Computed values

Within PBEsol+SOC, a (101)-oriented surface of PrFe<sub>2</sub>Si<sub>2</sub> [I4/mmm, No. 139] (film thickness 3.6 Å) is found to have an electronic DOS in a window of about ±0.2 eV centered on the Fermi energy of 1.370 states/eV per atom, a maximum local spin moment of 0.713 Bohr magnetons and a maximum on-site orbital magnetic moment (absolute value) of 0.179 Bohr magnetons. The (010) surface of Cd3Se2Te [Fdd2] (19.8 Å film) was studied in mTASK, where its IP equals 5.8 eV. A (100)-oriented surface of Mg<sub>3</sub>Pt<sub>7</sub> [C2/m, No. 12] (film thickness 20.8 Å) was studied in r2SCAN+D3(BJ), where its computed energy gap equals 0.0 eV. A (111)-oriented surface of Ca<sub>6</sub>Mg<sub>2</sub>N [Fm-3m, No. 225] (film thickness 5.9 Å) was studied in r2SCAN, where its mean nearest-neighbor separation equals 2.667 Å, its z<sub>max</sub> − z<sub>min</sub> of the slab's atomic positions equals 2.736 Å and its shortest interatomic distance equals 2.425 Å. A Gd-on-In substitution in indium antimonide (InSb) (substituted fraction x = 1/16) was studied in PBEsol, where its substitution energy E<sub>sub</sub> equals -0.4 eV. A sheet of Pt3SeS5 [Cm] (1 layer) was studied in rVV10, where its heat of formation equals -0.3 eV atom⁻¹. Within PBEsol, a neutral O vacancy (site 2 of 8) in Mg4CdZn3O8 [P3m1] (48-atom cell, from the pure elements) is found to have a formation energy E<sub>f</sub> of 4.7 eV. Within PBEsol, the Heusler Ag2DyIn (110) surface (4.9 Å thin film) (remark: doubtful) is found to have an electronic DOS in a window of about ±0.2 eV centered on the Fermi energy of 2.172 states/eV per atom.